Simulation summary

## amorphous InGaZnO4 of low density (5.24 g/cm³), Zn atom (bonded to 5 O; 3.34 Å from the defect) at interstitial H (charge -1; as H on metal; nearest metals Zn at 1.8 Å, In at 1.9 Å, Zn at 2.7 Å, Ga at 2.7 Å and In at 2.8 Å)
r2SCAN meta-GGA results
remark: not checked against measurements; a learned potential made the glass; usually not the lowest form at this charge; includes a lasting rearrangement of the glass; without the cell's charged background, about 0.2 eV higher per unit of positive charge; with the core hole its sign may differ
initial-state Zn 1s binding-energy shift (relative to its element's mean in the defect-free film): -0.01 eV
initial-state Zn 1s binding-energy shift (relative to the same atom without the defect): -0.05 eV